GeSi₃ (space group No. 25), at 2 GPa
functional: PBEsol
calculated smallest direct gap: 0.459 eV

GdYSb₂ (space group No. 166)
functional: r2SCAN
net moment: 1.8 μB/atom

CaSbSe₃ (space group No. 148)
functional: PET-OMAD-S+D3(BJ) (machine-learned potential)
remark: without LO-TO splitting
top optical phonon: 258 cm-1

NbTiWSi₆ (space group No. 3)
functional: r2SCAN
energy of formation: -0.4 eV/atom

LiPbTiH₆ (space group No. 216)
functional: PET-OMat-S (machine-learned potential)
volume: 12 Å³/atom

cubic antiperovskite Ca₃NP
functional: PBEsol
energy of formation: -1.1 eV/atom

CsKPtF₆ (space group No. 216), ε_[111] = +2%, uniaxial
functional: PBEsol
lattice constant a: 8.729 Å
density: 4.806 g/cm³
mean distance to the nearest neighbour: 2.189 Å
shortest distance from F to its first shell of neighbours: 1.951 Å
longest distance from F to its first shell of neighbours: 1.952 Å
mean transverse strain: -0.594 %

TiSnSi₂O₈ (space group No. 143)
functional: PBEsol
volume: 19 Å³/atom

MgSn₂SSe₂ (space group No. 164)
functional: LDA
energy of formation: -0.7 eV/atom

WSeTe (space group No. 187)
functional: PBE+D3(BJ)
volume: 22 Å³/atom

SnSiGe₈C₂ (space group No. 8)
functional: PBE+D3(BJ)
density of states within about 0.4 eV of the Fermi level: 0.098 states/eV per atom

RuNiAl2 (space group P4/mmm), +1.6% uniaxial strain along [001]
functional: RPBE
lowest optical phonon at the zone centre (negative if imaginary): 153.2 cm⁻¹

Ta₂VN₃ (space group No. 31)
functional: PET-OMat-S (machine-learned potential)
lowest optical phonon at the zone centre (negative if imaginary): 127.5 cm⁻¹

CaPbHf₂O₆ (space group No. 25)
functional: BLYP
remark: doubtful: it includes the strain energy of another functional's geometry
energy of formation: -3.0 eV/atom

NiSi (space group Pmmn)
functional: PBE
remark: doubtful: it includes the strain energy of another functional's geometry
energy relative to the Pnma structure: 46.24 meV/atom

RuV₂NbO₈ (space group No. 65)
functional: revPBE
density of states within about 0.4 eV of the Fermi level: 0.344 states/eV per atom
spin polarisation near the Fermi level: 27.71 %
largest spin moment on one atom: 0.612 μB

SnSi2CGe2 (space group Imm2), +3% shear strain between [001] and [100]
functional: PBEsol
density of states within about 0.2 eV of the Fermi level: 0.231 states/eV per atom
energy relative to the unstrained cell: 2.278 meV/atom
shear stress: 1.363 GPa

GeSiO₄ (space group No. 5), biaxial ε∥ = +0.8%, (001) plane
functional: LDA
volume: 15 Å³/atom

W₂MoCo (space group No. 225)
functional: PBEsol
volume: 14 Å³/atom

HfTiO₄ (space group No. 30), (001) plane strained biaxially by +2.4%, remaining dimensions unchanged
functional: LAK
mean electron mass: 2.10 m_e

K2TaVO6 (space group P4mm)
functional: PBE
energy of formation: -2.4 eV/atom

Mn₂NiAgSb₂ (space group No. 160)
functional: PBEsol
net moment: 1.5 μB/atom

MgAl (space group No. 166)
functional: LDA
volume: 19 Å³/atom

Pb₃SnTe₄ (space group No. 123), biaxial ε∥ = +2.4%, (001) plane
functional: PBE
strain normal to the (001) plane: -0.164 %